DFT results

We ran HSE on a Si3≡C• dangling bond near the SiO2/4H-SiC(1-100) interface (interface 2, depth 1.4 Å on the 4H-SiC side) (remark: one site in one model; this method failed its lab check) and found that its thermodynamic transition level ε(0/-1) relative to the 4H-SiC valence band maximum is 1.71 eV, its 0/-1 transition level below the CBM of 4H-SiC is 1.42 eV, its E(0/-1) − EV, with EV of amorphous SiO2 is 4.21 eV and its conduction band minimum of amorphous SiO2 minus the (0/-1) charge transition level is 3.26 eV.